Simulation summary

Formula, Case, Functional, Remark, Reaction energy (from the separated reactants to the adsorbed products) [eV]
a-Si3N4 with an areal density of 4.3 per nm² for NH2 and 4.3 per nm² for NH, "reaction N-H* + Hf(MeCp)2Me(OMe) → N-Hf(MeCp)2(OMe)* + CH4 (Hf(MeCp)2Me(OMe) = methoxo(methyl)bis(methylcyclopentadienyl)hafnium) at a full inhibitor layer of acetylacetone (enol) (bound by Hacac + NH2* → C5H7O2* + NH3; 3.4 per nm²), less one molecule per cell,, 1.16 nm² supercell", rev-vdW-DF2//r2SCAN+rVV10, not checked against measurements; its edge-sharing tetrahedra may be unusually reactive; one patch of a glass that a learned potential made; the slab has a lower form, 0.47